{"formula": "Ca5Cu2Cd", "sg": "Fmmm", "case": "Al substituting for Cd, 1 in 4", "xc": "DFT-PBEsol", "ΔE_sub [eV]": 0.32}
{"formula": "RbGaBiH", "sg": "#156", "case": "substitutional Sn on the Bi site (SnBi), 1 in 9", "xc": "TM", "remark": "doubtful: it includes the strain energy of another functional's geometry", "ΔE_sub [eV]": 0.67}
{"formula": "Hf2Ti3N4", "sg": "#164", "case": "substitutional P on the N site (PN) (site 2 of 2), 1 in 16", "xc": "OFR2", "remark": "doubtful: it includes the strain energy of another functional's geometry", "ΔE_sub [eV]": 3.75}
{"formula": "Ca2RhPt3Si4", "sg": "#21", "case": "substitutional Sr on the Ca site (SrCa), 1 in 6", "xc": "DFT-r2SCAN", "ΔE_sub [eV]": 0.34}
{"formula": "Mg3ZrCu4", "sg": "#166", "case": "substitutional Sc on the Zr site (ScZr), 1 in 4", "xc": "PET-MAD-S 1.6 (machine-learned potential)", "ΔE_sub [eV]": -0.25}
{"formula": "Ba2Pd6BAs", "sg": "R-3m", "case": "C substituting for B, 1 in 4", "xc": "DFT-HSE06", "ΔE_sub [eV]": 1.71}
{"formula": "In5Ga2P3Sb4", "sg": "Cm", "case": "Hg substituting for In (site 3 of 5), 1 in 15", "xc": "DFT-r2SCAN", "ΔE_sub [eV]": 0.85}
{"formula": "MgSc2Au4Al", "sg": "#166", "case": "substitutional Sn on the Mg site (SnMg), 1 in 4", "xc": "BEEF-vdW", "remark": "doubtful: it includes the strain energy of another functional's geometry", "ΔE_sub [eV]": 0.52}
{"formula": "Hf2S", "sg": "#164", "case": "substitutional Zr on the Hf site (ZrHf), 1 in 18", "xc": "DFT-PBEsol", "ΔE_sub [eV]": -0.15}
{"formula": "Ba3NiO4", "sg": "#167", "case": "substitutional Na on the Ba site (NaBa), 1 in 12", "xc": "r2SCAN+rVV10", "ΔE_sub [eV]": 3.39}
{"formula": "Li3TaSSe3", "sg": "#160", "case": "substitutional Cl on the Se site (ClSe), 1 in 12", "xc": "DFT-PBEsol", "ΔE_sub [eV]": 0.46}
{"formula": "CaPtAs", "sg": "#26", "case": "substitutional Ba on the Ca site (BaCa) (next to 4 As and 6 Pt), 1 in 8", "xc": "DFT-HSE06", "ΔE_sub [eV]": 0.58}
{"formula": "Ag2CuAl4", "sg": "#160", "case": "substitutional Sn on the Al site (SnAl) (next to 3 Ag, 6 Al and 3 Cu), 1 in 16", "xc": "DFT-r2SCAN", "ΔE_sub [eV]": 0.76}
{"formula": "BaMg2Ag4Zn", "sg": "#166", "case": "substitutional Pt on the Ag site (PtAg) (13-fold site), 1 in 16", "xc": "PET-OMat-S (machine-learned potential)", "ΔE_sub [eV]": -1.02}
{"formula": "TiPtS4", "sg": "#164", "case": "substitutional Rh on the Pt site (RhPt), 1 in 6", "xc": "r2SCAN+D3(BJ)", "ΔE_sub [eV]": 0.05}
{"formula": "Sr3TaAl2O9", "sg": "#164", "case": "substitutional Ba on the Sr site (BaSr) (site 2 of 2), 1 in 9", "xc": "DFT-HSE06", "ΔE_sub [eV]": 0.51}